Simulation summary

[rev-vdW-DF2] Ru(C2H5)Cp(CO)2 adsorbed on Ru(10-15) precovered with 4.1 C2H5 per nm², slab area 1.69 × 10⁻¹⁴ cm² per cell: longest intra-adsorbate C-C bond length = 1.53 angstrom, longest intra-adsorbate C-O bond length = 1.25 angstrom
[rev-vdW-DF2] TiCp2(NH) adsorbed on N/Ti-terminated TiN(100): longest intra-adsorbate C-C bond length = 1.47 angstrom, Ti–N bond distance in the adsorbate = 1.84 angstrom
[rev-vdW-DF2] SiH3OC(CH3)(CHC(CH3)(O)) adsorbed on Ni/Si-terminated NiSi(010) (axes b < a < c) (remark: a lower, chelated state may have been missed): longest intra-adsorbate C-C bond length = 1.56 angstrom, longest intra-adsorbate C-O bond length = 1.50 angstrom, O–Si bond distance in the adsorbate = 1.67 angstrom, longest intra-adsorbate Si-H bond length = 1.73 angstrom
[rev-vdW-DF2] Hf(cyclo[CCHCHCHCH])Cp adsorbed on Si-terminated HfSi(210) (axes b < c < a): longest intra-adsorbate C-C bond length = 1.47 angstrom
[rev-vdW-DF2] Rh(CH₃C(O)CHC(CH₂)O)(C₂H₄)₂* on Rh(100) (remark: some starts fell apart, so it may be short-lived): longest intra-adsorbate C-C bond length = 1.51 angstrom, longest intra-adsorbate C-O bond length = 1.34 angstrom, Rh–O bond distance in the adsorbate = 2.38 angstrom
[rev-vdW-DF2] Ni(iPr-dad)2 adsorbed on Al/Ni-terminated NiAl(110) precovered with 4.9 C2H5 per nm², 1.64 nm² cell, iPr-dad: 1,4-diisopropyl-1,4-diazabutadiene: longest intra-adsorbate C-C bond length = 1.53 angstrom, longest intra-adsorbate Ni-N bond length = 1.90 angstrom, longest intra-adsorbate C-N bond length = 1.47 angstrom
[rev-vdW-DF2] Ir(hfac)(CO)2 adsorbed on Ir(111) precovered with 7.4 Si per nm², 1.61 nm² cell, hfac: hexafluoroacetylacetonate (remark: the surface itself rearranges): longest intra-adsorbate C-C bond length = 1.58 angstrom, longest intra-adsorbate C-F bond length = 1.36 angstrom